formula & symmetry & case & method & remark & result \\
\hline
Ta4NiCo & I422 & uniaxial strain ε = +1% along [001] & EAM (force field) & - & atomic volume 15.6 Å³/atom \\
BaPt2Ni & R-3m & - & MACE-MPA-0 (machine-learned potential) & - & ΔEf -0.44 eV/atom \\
Mg4CdS5 & R3m & - & r2SCAN & - & ΔEf -1.49 eV/atom \\
L12 TaRh3 & - & uniaxial strain ε = -1.2% along [110] & LDA & without LO-TO splitting & highest phonon wavenumber at q = 0 (without LO–TO splitting) 248 cm-1 \\